Simulation summary

monoclinic NbAlO4(010) (#12), terminated by NbAlO4 over NbAlO4, from the bulk band edges by DFT-HSE06 -> ionization potential 8.1 eV
Y2SrS4 (#63), F atom occupying a S lattice site (F_S), site 4c at 0 0.45 0.25, in the growth that favours it most by r²SCAN+rVV10 with HSE06 band edges -> formation energy with Fermi level at valence band top (charge +1) -1.66 eV, formation energy with Fermi level at valence band top (charge 0) 0.56 eV
RbK2TbV2O8 (P-3m1), (01-11) surface, ending in half a plane of Rb over KO by DFT-r2SCAN -> surface energy 0.5 J/m²
ZrPdBi2O6 (#5), Sn atom occupying a Bi lattice site (Sn_Bi), in the growth that favours it most by r²SCAN with HSE06 band edges (remark: further charges may be stable) -> formation energy with Fermi level in mid gap 1.86 eV
AlBa3O5(001) (#140), terminated by 2 O over BaAl by DFT-r2SCAN -> work function 6.0 eV
MgCa4Si2N6 (#70), Ca vacancy (V_Ca), site 16g at 0.12 0.12 0.47 by r²SCAN with HSE06 band edges (remark: further charges may be stable) -> transition level above valence band (-1/-2) 0.60 eV, transition level below conduction band (-1/-2) 3.04 eV
KLi2AsSe4 (I-42m), F on Se's site, in the growth that favours it most by r²SCAN+rVV10 with HSE06 band edges -> formation energy with Fermi level in mid gap 1.55 eV
Dy2O3 (P-3m1), Dy vacancy by r²SCAN with HSE06 band edges (remark: further charges may be stable) -> unpaired electrons outside 4f shells (charge +2) 1, unpaired electrons outside 4f shells (charge +1) 0.00, unpaired electrons outside 4f shells (charge -1) 0.00, unpaired electrons outside 4f shells (charge -3) 0.00
In7GaP8 (F-43m), Sn on In's site, site 4a at 0 0 0 by DFT-HSE06 -> transition level above valence band (+1/0) 1.41 eV, transition level below conduction band (+1/0) 0.00 eV
Lu2CuS2O14Te2(010) (#2), terminated by O over 2 O, from the bulk band edges by DFT-r2SCAN -> electron affinity 4.8 eV
HgLiCsTe2 (#119), N atom occupying a Te lattice site (N_Te) by r²SCAN+rVV10 with HSE06 band edges -> unpaired electrons (charge 0) 1, unpaired electrons (charge -1) 0.00
BaAg5 (P6/mmm), (10-10) surface, ending in BaAg over Ag by DFT-r2SCAN -> work function 2.7 eV